[PBEsol on HSE06 geometries] monoclinic HfO2 (space group P21/c), Nb on Hf's site next to interstitial H, charge +1, spin 1/2, about C1 symmetry, nucleus: Hf with 7 O at 2.04 to 2.24 Å, 3.41 Å from the atom with the most spin: N↑ − N↓ in the atom's Voronoi cell = 0.005 electrons
[PBEsol on HSE06 geometries] rutile SnO2 (space group P42/mnm), Co on Sn's site, charge -1, spin 2, about D2h symmetry, nucleus: Co with 6 O at 2.01 to 2.04 Å, part of the defect and with the most spin: N↑ − N↓ in the atom's Voronoi cell = 2.953 electrons
[DD-PBE0 on HSE06 geometries] zinc-blende CSi, Si_i, 3C polytype, charge +2, spin 1, about C3v symmetry, nucleus: Si with 4 C at 1.82 to 2.01 Å and 1 Si at 2.38 Å, 2.38 Å from the atom with the most spin, mean of 3 alike (remark: the ground state is unsure; the cell is far too small for this state): N↑ − N↓ in the atom's Voronoi cell = 0.035 electrons
[PBEsol on HSE06 geometries] zircon (O4SiZr), V_Zr, charge -1, spin 1/2, about C1 symmetry, nucleus: Si with 4 O at 1.58 to 1.66 Å, 3.25 Å from the atom with the most spin (remark: this charge is never the stable one; the state is in doubt): N↑ − N↓ in the atom's Voronoi cell = -0.001 electrons
[DFT-HSE06] monoclinic O2Zr (space group P21/c, no. 14), Te_O, charge +1, spin 1/2, on the O site with 3 Zr at a mean 2.09 Å, about C1 symmetry, nucleus: Zr with 6 O at 2.04 to 2.31 Å and 1 Te at 2.71 Å, 2.71 Å from the atom with the most spin (remark: this charge is never the stable one): N↑ − N↓ in the atom's Voronoi cell = 0.126 electrons, s contribution to the site's PAW-sphere spin magnetisation = 0.017 electrons, integrated p spin density inside the atomic PAW sphere = 0.007 electrons, Nd↑ − Nd↓ in the atom's PAW sphere = 0.061 electrons, f component of the site's PAW-sphere spin magnetisation = 0.001 electrons
[r2SCAN on HSE06 geometries] C (space group Fd-3m), Be on C's site next to a vacancy of C, charge -1, spin 1/2, about Cs symmetry, nucleus: C with 3 C at 1.50 to 1.53 Å and 1 Be at 1.81 Å, 2.97 Å from the atom with the most spin, mean of 2 alike: N↑ − N↓ in the atom's Voronoi cell = -0.028 electrons
[PBEsol on HSE06 geometries] Si-I, (Cr_i + Ga_Si) complex, charge +1, spin 2, about Cs symmetry, nucleus: Ga with 4 Si at 2.33 to 2.54 Å and 1 Cr at 2.46 Å, part of the defect, 2.46 Å from the atom with the most spin: N↑ − N↓ in the atom's Voronoi cell = 0.020 electrons
[DD-PBE0 on HSE06 geometries] hexagonal GaN, (In_Ga + Cd_Ga) complex, charge 0, spin 1/2, about Cs symmetry, nucleus: Cd with 4 N at 2.14 to 2.25 Å, part of the defect, 2.25 Å from the atom with the most spin: N↑ − N↓ in the atom's Voronoi cell = 0.044 electrons